DFT results

ωB97M-V/SMD//B3LYP-D4 gives intermediate IM2 in the Nb-O bond-breaking reaction of HF2⁻(aq) with the Nb2O5 model cluster NbO(OH)2-ONbO(OH)2 (3 further explicit waters, etchant at 1 mol/L, a path on which the metal first binds the new group; at this point: with the bond whole and a new group other than water on the metal) a Nb-O Wiberg bond order (bond to the leaving group) of 0.88.